Simulation summary

NbVFe in Imma, on the lattice of NbMnFe by rMS-RPBEl -> computed band gap 0.00 eV
Zr$_{2}$PdAg$_{3}$In$_{2}$ in P$\bar{4}$m2 by hybrid DFT (HSE06) -> computed band gap 0.00 eV
KTaO3 in Pm-3m, +0.75% biaxial strain in the (110) plane by DFT (r2SCAN) -> computed band gap 2.53 eV [measured: unstrained KTaO3 (Pm-3m): band gap = 3.4 eV]
CsAuF6 in R-3m, +1% biaxial strain in the (0001) plane, other dimensions held by hybrid DFT (HSE06) -> computed band gap 4.77 eV
W$_{2}$IrRu in I4/mmm, fixed W$_{2}$IrCo cell by hybrid DFT (HSE06) -> computed band gap 0.00 eV
WPd$_{3}$In$_{2}$ in P4/mmm by DFT (LDA) -> computed band gap 0.00 eV
ScGaAl in Pmma by DFT-PBEsol -> computed band gap 0.00 eV
RbCsAu4P2 in I-4m2 by GW (G0W0 from r2SCAN) -> computed band gap 1.40 eV